monoclinic Fe2Ni5 (space group C2/c), (110)-oriented surface, 8.0 Å thin film; DFT-PBEsol; calculated bandgap energy: 0.00 eV
orthorhombic Hf3P (space group Cmcm); DFT-PBEsol; elastic-constant Debye temperature TD: 280.9 K